Simulation summary

YTaO4 (yttrium tantalate) (space group P21)
functional: GGA-PBEsol
avg. distance from Ta to its 7 NNs: 2.058 Å